formula & symmetry & theory & static permittivity behind the polarons \\
\hline
InBi$_{2}$O$_{4}$Br & P4/mmm & r²SCAN & 20.8 \\